Calculated properties

crystal & case & method & remark & BE(Rh 3d5/2) relative to the Fermi edge with single-line experimental calibration [eV] & Rh 3d5/2 relative binding energy (substrate line set to zero) [eV] \\
\hline
pristine Rh(111) & surface Rh atom (bonded to 9 Rh, and to C of the adsorbate; 0.1 Å above the adsorbate-free surface's top heavy atom; one of 2 alike) beside reacted CH2 (split into CH (on Rh) and H (on Rh)), coverage 1.01 per nm² & PBEsol ΔSCF on r2SCAN+rVV10 geometries & other products may be lower & 307.07 & -0.14 \\